compound; space group; case; theory; remark; result
TaCr5N6; P-6m2; +3% biaxial strain in (0001), no Poisson relaxation; GGA-PBE; -; "electronic density of states near the Fermi level (within about 0.4 eV) 0.777 states/eV per atom; strain energy 34.56 meV atom⁻¹; avg. in-plane stress (+ = tension) 20.11 GPa"
skutterudite iron triantimonide; -; -; GGA-PBE; -; "electronic density of states near the Fermi level (within about 0.4 eV) 0.736 states/eV per atom; electron spin polarization in an energy window around EF -68.87 %; largest atomic spin magnetic moment 1.006 μ_B"
Hf4Co7Ge6; Im-3m; under biaxial strain of -2.4% in the (110) plane; GGA-PBEsol; doubtful: the average over energy may be far from the value at the Fermi level itself, and can even change the other way; electronic density of states near the Fermi level (within about 0.4 eV) 0.435 states/eV per atom
Si7C3Ge4; R3m; -; vdW-DF-C09; -; electronic density of states near the Fermi level (within about 0.4 eV) 0.138 states/eV per atom